strontium gold silver germanide (SrAu2AgGe) (Imm2) | rVV10 | electronic density of states near the Fermi level (within about 0.2 eV) 0.457 states/eV per atom